Calculated properties

| formula | theory | minimum adsorbate–surface C–Al distance [Å] | minimum adsorbate–surface C–Cu distance [Å] | minimum adsorbate–surface N–Al distance [Å] | largest C-C bond length inside the adsorbate [Å] | d_max(C-N) within the adsorbate [Å] |
|---|---|---|---|---|---|---|
| CH3CH(CH3)NCCH3 adsorbed on Al/Cu-terminated θ-CuAl2 (101) slab | rev-vdW-DF2 | 2.06 | 2.28 | 1.95 | 1.53 | 1.49 |